{"formula": "TiCu2", "case": "(001) surface slab, ≈9-Å-thick layer with the outermost Cu substituted by Ru, indices in the ordered crystal's lattice basis", "xc": "PBEsol", "mean distance to the nearest neighbour [Å]": 2.487, "height between the outermost atoms [Å]": 7.046, "distance from a replaced site to the nearest atom of the rest of the film [Å]": 2.424}
{"formula": "(010) Hg2ZnTe3 surface", "sg": "Imm2", "case": "20.0 Å slab", "xc": "LDA", "surface energy [J/m²]": 0.27}
{"formula": "CdScInSe4", "sg": "P222", "xc": "PBEsol", "calculated band gap [eV]": 1.11}
{"formula": "(101) ThCr2Si2-type BaRh2As2 surface", "sg": "I4/mmm", "case": "11.5 Å slab", "xc": "PBEsol", "surface energy [J/m²]": 0.94}
{"formula": "LiCrPBr", "sg": "P3m1", "case": "Se substituting for Br, 1 in 9", "xc": "PBEsol", "substitution energy [eV]": 0.46}
{"formula": "(10-11) Sn4As3 surface", "sg": "R-3m", "case": "3.5 Å slab", "xc": "PBEsol", "work function [eV]": 4.42}
{"formula": "CsAlBr4", "sg": "Pnma", "case": "neutral Br vacancy (site 2 of 3), 24-atom cell, from the pure elements", "xc": "PBE", "formation energy [eV]": 3.19}
{"formula": "alpha-quartz GeO2", "sg": "P3221", "case": "(0001) surface, 5.7 Å film", "xc": "HSE06", "calculated smallest direct gap [eV]": 3.571, "observed": "bulk GeO2 (hexagonal, quartz type, P3121): band gap 6.6 eV"}